DFT results

Calculations on a polar Pca2_1 Hf<sub>0.5</sub>Zr<sub>0.5</sub>O<sub>2</sub>(001) slab between the (110) faces of two tungsten electrodes shorted together (8 cation planes thick, ordered alloy, bcc W strained to fit the film, abrupt single-domain model, polarization counted from cubic fluorite, with Hf in place of all the outermost cations at its top interface, polarized away from the top interface, planes counted from the interface that the polarization points away from) with r2SCAN+rVV10 (remark: not checked against measurements) yield a mean QTAIM charge of the cations in cation plane 7 of 2.66 e and a mean QTAIM charge of the cations in cation plane 8 of 2.28 e.

Calculations on the short-circuited TiN(111)/Pca2_1-Hf<sub>0.5</sub>Zr<sub>0.5</sub>O<sub>2</sub>(001)/TiN(111) heterostructure with each electrode terminated by its Ti plane (8 cation planes thick, ordered alloy, rock-salt TiN strained to fit the film, abrupt single-domain model, polarization counted from cubic fluorite, polarized from bottom to top, with one O vacancy between cation planes 2 and 3 from the bottom, on a site that is fourfold in the bulk, one per 79 Å², neutral cell, planes counted from the interface that the polarization points away from) with r2SCAN+rVV10 (remark: not checked against measurements; the film became distorted at an interface) yield a mean QTAIM charge of the cations in cation plane 7 of 2.54 e and a mean QTAIM charge of the cations in cation plane 8 of 1.96 e.

With r2SCAN+rVV10, we obtain for a wurtzite-phase Al<sub>0.67</sub>Sc<sub>0.33</sub>N(0001) layer between two molybdenum (110) contacts held at the same potential (8 cation planes thick, ordered alloy with zigzag chains of the rarer cation, bcc Mo strained to fit the film, single domain, with Y in place of all the outermost cations at its top interface, polarized toward the top interface, planes counted from the interface that the polarization points away from) (remark: not checked against measurements; an interface reacted) a mean QTAIM charge of the cations in cation plane 7 of 2.15 e and a mean QTAIM charge of the cations in cation plane 8 of 1.58 e.